Simulation summary

| Formula | Case | Functional | Remark | Result |
|---|---|---|---|---|
| a-SiCN:H with 39 at.% H (modeled as Si36N22C28H54) | reaction Si-N + HF → Si-F + H-N of one molecule with one Si-N bond, at one 1.77 Å bond picked as typical, with the attacked Si bonded to 1 N and 3 C, and the leaving N to 3 Si at angles of 113° and 119° to the bond, with the molecule beside it, before it reacts | r2SCAN+rVV10 | the glass is a bond-switching model | Bader charge on Si at the site of attack 2.85 e; net Bader charge on the departing N -2.28 e; QTAIM charge of the molecule's F atom -0.80 e; net atomic charge of the transferred H from Bader analysis 0.70 e |
| porous low-k organosilicate glass (SiCOH) with two methyl groups per three Si atoms (simulated as Si27C18O45H54) | reaction Si-CH3 + H2O → Si-OH + CH4 of one molecule with one Si-CH3 bond, at one 1.84 Å bond picked for a low product, with the attacked Si bonded to 3 O and 1 C, and the leaving C to 3 H and 1 Si at angles of 110°, 111° and 111° to the bond, in the product | r2SCAN+rVV10 | the glass is a bond-switching model | Bader charge on Si at the site of attack 3.26 e; QTAIM charge of the molecule's O atom -1.47 e |